Simulation summary

formula & space group & system & method & formation energy [eV/atom] & experimental value \\
\hline
orthorhombic GaTmAs & Cmcm & nonmagnetic calculation & r²SCAN & -1.1 & - \\
hexagonal WNF & P6$_3$mc & - & r2SCAN+rVV10 & -0.9 & - \\
tetragonal MoVO$_5$ & P4/n & - & r2SCAN+rVV10 & -2.4 & - \\
rhombohedral Ta$_7$Ca$_6$N$_{14}$ & R$\bar{3}$ & - & r²SCAN & -1.4 & - \\
hexagonal SnCsAs & P6$_3$mc & - & r²SCAN & -0.5 & - \\
BaSrZnGe & F-43m & - & r²SCAN & -0.4 & - \\
trigonal TaHf$_{12}$CoBa$_{14}$O$_{42}$ & P3m1 & - & r2SCAN+rVV10 & -3.6 & - \\
monoclinic Fe$_2$MgAs$_2$ & P2/c & - & r²SCAN & -0.2 & - \\
monoclinic TiLa$_2$BaO$_6$ & Pc & - & r²SCAN & -3.5 & - \\
tetragonal InNb$_4$Ti$_2$Zr & P4mm & - & r2SCAN+rVV10 & -0.1 & - \\
rhombohedral TiO$_2$ & R3 & - & r2SCANh & -3.2 & TiO2 (phase not stated): formation enthalpy -944.7 kJ/mol, or -3.264 eV/atom (298 K) \\
trigonal InSb$_4$Te$_7$ & P$\bar{3}$m1 & - & r2SCAN+rVV10 & -0.2 & - \\
trigonal W$_7$Bi$_8$S$_{14}$ & P3 & - & r2SCAN+rVV10 & -0.6 & - \\
AuAlSnTe4 & P2/m & - & HSE06+D3 & -0.2 & - \\
cubic TaTi$_7$C$_8$ & Fm$\bar{3}$m & - & r²SCAN & -1.0 & - \\
orthorhombic CoNiAgO$_4$ & Pmn2$_1$ & - & HSEsol & -0.9 & - \\
rhombohedral Rh$_2$Si$_3$Te$_3$ & R$\bar{3}$ & - & HSEsol & -0.6 & - \\
orthorhombic Bi$_2$O$_3$ & Pbca & - & GGA-PBEsol & -1.2 & Bi2O3 (P21/c): formation enthalpy -577 kJ/mol (298 K) \\
HgCd3Te4 & P-43m & - & r2SCAN+rVV10 & -0.4 & - \\
orthorhombic VO & Pbcm & - & r²SCAN & -2.2 & VO (face-centred cubic, NaCl type, Fm-3m): formation enthalpy -432 kJ/mol (298 K) \\
monoclinic InBeKSiS$_4$ & C2 & - & r²SCAN & -1.0 & - \\
InAl4BiSb4 & R3m & - & HSE06+D3 & -0.1 & - \\
monoclinic Ti$_2$CrFe$_2$O$_8$ & Pc & - & r2SCAN+U & -2.5 & - \\
trigonal SiS$_2$O$_8$ & P$\bar{3}$ & - & optB86b-vdW & -1.6 & - \\